Calculated properties

Compound; Case; Theory; Remark; Result
bare W(110) surface; reaction FC6H4NH2 → C6H5FN* + H* (by C-H scission), 1.13 nm² cell, gas at 10 Pa; transition-state theory on optB88-vdW//r²SCAN+rVV10; "r2SCAN+rVV10 missed its lab check on sticking probabilities; with estimated vibrations"; lg(k/s⁻¹) for the reaction starting from the adsorbed state, 250 °C 6.0
amorphous SiO2 surface bearing 4.1 OH groups per nm²; "reaction [C2H3O2]* + TiCl4 → Cl* + [C2H3O2]TiCl3 at a full inhibitor layer of acetic acid (bound by AcOH + OH* → C2H3O2* + H2O; 3.4 per nm²), less one molecule per cell,, 1.45 nm² cell, gas at 10 Pa"; transition-state theory on optB88-vdW//r²SCAN+rVV10; "not checked against measurements; an unconfirmed saddle; one patch of a glass that a learned potential made; the slab has a lower form; with estimated vibrations"; lg(k/s⁻¹) for the reaction starting from the adsorbed state, 250 °C -0.2
a-Si3N4 with an areal density of 4.3 per nm² for NH2 and 4.3 per nm² for NH; "reaction Ru(tmm)(CO)3 → Ru(tmm)(CO)2* + CO (Ru(tmm)(CO)3 = tricarbonyl(trimethylenemethane)ruthenium) at a full inhibitor layer of butylamine (bound by BuNH2 → C4H11N*; 1.7 per nm²), 1.16 nm² cell, gas at 10 Pa"; transition-state theory on HSE06-D3(BJ)//r²SCAN+rVV10; "not checked against measurements; an unconfirmed saddle; its edge-sharing tetrahedra may be unusually reactive; one patch of a glass that a learned potential made; the reference layer relaxed to a lower form; the slab has a lower form; with estimated vibrations"; lg(k/s⁻¹) for the reaction starting from the adsorbed state, 250 °C -4.9
amorphous Al2O3 surface bearing 7.2 OH groups per nm²; "reaction O-H* + MoOCl4 → O-MoOCl3* + HCl at a full inhibitor layer of butylphosphonic acid (bound by BuPO3H2 + OH* → PC4H10O3* + H2O; 5.4 per nm²), less one molecule per cell,, 1.11 nm² cell, gas at 10 Pa"; transition-state theory on HSE06-D3(BJ)//r²SCAN+rVV10; "not checked against measurements; from a constrained structure, not a true saddle; one patch of a glass that a learned potential made; the reference layer relaxed to a lower form; the slab has a lower form; the true top may be higher; with estimated vibrations"; lg(k/s⁻¹) for the reaction starting from the adsorbed state, 400 °C -2.2